formula, space group, method, result
PaFe₂P₂, I4/mmm, r2SCAN, E_compound − E_competing phases -22 meV atom⁻¹; D(EF) 0.50 per eV per atom
CsBH4S4, Cc, r2SCAN, E_compound − E_competing phases -14 meV atom⁻¹
Ba₃P₁₄, C2, r2SCAN+rVV10, E_compound − E_competing phases 90 meV atom⁻¹
KTiMnH7, C2/m, PBE, E_compound − E_competing phases 14 meV atom⁻¹